| formula | system | method | remark | isotropic 29Si hyperfine parameter at the most spin-polarized atom in charge state +1 [MHz] |
|---|---|---|---|---|
| V_O near the SiO2/GaN(1-100) interface | 4.5 Å into the amorphous SiO2 from interface 1, at a site bonded to 2 Si | HSE06 | one site in one model; this method missed its lab check | -244.5 |